First-principles data

[DFT-HSE06] La2PtPd (R-3m), (11-20) surface, 8.4 Å film: electron work function = 3.21 eV
[DFT (LDA)] intermetallic TaNb2Mo3(001) slab (Pmma, no. 51), 9.6 Å film: electron work function = 3.58 eV
[DFT-r2SCAN] intermetallic Mg5Pt3(101) slab (I4/mcm, no. 140), 7.0 Å film: electron work function = 3.66 eV
[DFT (LDA)] intermetallic TiVAl2(110) slab (P4/mmm, no. 123), 7.7 Å film: electron work function = 4.00 eV
[DFT-PBEsol] V2IrC (vanadium iridium carbide) (P6_3/mmc, no. 194), (11-20) slab, 7.1 Å film: electron work function = 4.29 eV
[r2SCAN+SOC] Cu2InSe2S (Cc), (010) surface, 17.6 Å film: electron work function = 5.59 eV
[DFT-r2SCAN] CaCu2Si (calcium copper silicide) (P6_3/mmc, no. 194), (10-10) slab, 10.5 Å film: electron work function = 3.46 eV
[r2SCAN+rVV10] intermetallic SrNi2Ga2(100) slab (I4/mmm, no. 139), 12.4 Å film: electron work function = 3.77 eV
[DFT (LDA)] Ag8Sb (silver antimonide) (I4/mmm, no. 139), (100) slab, 13.0 Å film: electron work function = 4.36 eV
[vdW-DF-cx] intermetallic TiAu2Zn2(010) slab (Cmcm, no. 63), 8.6 Å film: electron work function = 3.74 eV
[MGGAC] intermetallic Ti3NbFe2(110) slab (P4/mmm, no. 123), 10.4 Å film: electron work function = 4.40 eV
[DFT-r2SCAN] Nb3TiC2As2(11-20) slab (P3m1, no. 156), 4.9 Å film: electron work function = 4.15 eV